DFT results

Formula	Symmetry	System	Theory	Remark	Result	lab value
Cu3TeS3Cl	R3m, no. 160	(10-10)-plane biaxial strain: -2.4%, cell clamped out of plane	r²SCAN0	-	theoretical direct band gap 2.574 eV	-
SnTe2	Fd-3m, no. 227	-	r2SCAN meta-GGA	-	DOS within ~0.4 eV of E_F 0.565 states/eV per atom	-
Pb2BiNbO6	Amm2	-2% biaxial strain in the (010) plane	optB86b-vdW	-	CBM effective mass 0.59 m₀	-
Ca2ScNbO6	Pmm2, no. 25	-	DFT-LDA	doubtful	CBM effective mass 0.94 m₀	-
RuCo2Si6	P-3m1, no. 164	biaxial ε_∥ = +1%, (11-20) plane	GGA-PBEsol	-	strain component in the direction normal to (11-20) -1.067 %	-
LaInGa	P-6m2, no. 187	biaxial ε_∥ = +0.75%, (10-10) plane	GGA-PBEsol	-	DOS within ~0.2 eV of E_F 0.551 states/eV per atom; average Fermi velocity 4.990 10⁵ m/s; strain energy per atom 0.978 meV/atom; average in-plane stress (tensile positive) 0.928 GPa	-
MgCdZnO3	P2_1, no. 4	-	GGA-PBEsol	doubtful: it relaxed to a cell whose proportions differ from the given one's by over 8%	CBM effective mass 0.20 m₀	-
A7 Sb	-	biaxial ε_∥ = -1%, (0001) plane	GGA-PBEsol	-	theoretical bandgap energy 0.00 eV	unstrained Sb (amorphous): band gap 0.1 eV